With r2SCAN, we obtain for AlP (F-43m) at a substitutional O doping level of 7.6×10²⁰ cm⁻³ (P-site dopant fraction x = 3.12%) (periodic array of neutral dopants, at the undoped r2SCAN lattice, a competing form, site symmetry -43m) (remark: not checked against measurements) a relative energy ΔE with respect to the lowest-energy configuration of site symmetry 3m of 0.43 eV, a ⟨d<sub>NN</sub>⟩ around O of 2.107 Å, an O off-center displacement of 0.00 Å and a total magnetization per dopant atom of 0.74 μB. With r2SCAN+rVV10, we obtain for γ-InSe:Si (R3m) with 3.12% of In replaced by Si (5.3 × 10^20 cm^-3) (bulk layered crystal, periodic array of neutral dopants, site beside 3 Se and 1 In (in its layer's upper half, along z), at the undoped r2SCAN+rVV10 lattice, a competing form, moved to the site beside 3 Se and 1 In (in its layer's lower half, along z), site symmetry 3m) (remark: not checked against measurements) a relative energy ΔE with respect to the lowest-energy configuration of site symmetry 3m of 0.02 eV, a ⟨d<sub>NN</sub>⟩ around Si of 2.425 Å, a smallest interatomic separation between Si and its nearest neighbors (NN) of 2.345 Å, a longest first-neighbour distance around the silicon atom of 2.664 Å and a Si off-center displacement of 0.02 Å. Calculations on 4H-SiC (P63mc) doped with 7.6×10²⁰ cm⁻³ Zn (1.56% of the Si sublattice) (periodic array of neutral dopants, site beside 4 C (hexagonal), at the undoped r2SCAN lattice, a competing form, moved to the site beside 4 C (quasi-cubic), site symmetry 3m) with r2SCAN (remark: not checked against measurements) yield a relative energy ΔE with respect to the lowest-energy configuration of site symmetry 3m of 0.11 eV, a ⟨d<sub>NN</sub>⟩ around Zn of 2.034 Å, a smallest interatomic separation between Zn and its nearest neighbors (NN) of 2.003 Å, a longest first-neighbour distance around the zinc atom of 2.044 Å and a Zn off-center displacement of 0.04 Å. Calculations on 4H-SiC (P63mc) doped with 7.6×10²⁰ cm⁻³ Se (1.56% of the Si sublattice) (periodic array of neutral dopants, site beside 4 C (quasi-cubic), at the undoped r2SCAN lattice, a competing form, moved to the site beside 4 C (hexagonal), site symmetry 3m) with r2SCAN (remark: not checked against measurements) yield a relative energy ΔE with respect to the lowest-energy configuration of site symmetry 3m of 0.23 eV, a ⟨d<sub>NN</sub>⟩ around Se of 2.115 Å, a smallest interatomic separation between Se and its nearest neighbors (NN) of 2.100 Å, a longest first-neighbour distance around the selenium atom of 2.159 Å and a Se off-center displacement of 0.02 Å.